CaCl2-type PtO2 | r2SCAN+rVV10 | calculated minimum vertical gap between the valence and conduction bands 1.15 eV
V2OsSi2 in P4/mbm, no. 127 | r2SCAN | formation enthalpy -0.43 eV per atom
LuFeB2 in Pnma, no. 62 | r2SCAN | maximum magnetic moment on an individual atom 1.88 μ_B | saturation magnetic polarisation Js 0.00 T | absolute value of the spin polarization at EF 0.0 % | E(lowest non-FM order) − E(FM) -6 meV per magnetic atom
KIrTe2 in R-3m, no. 166 | r2SCAN+rVV10 | net magnetization 0.00 μ_B/atom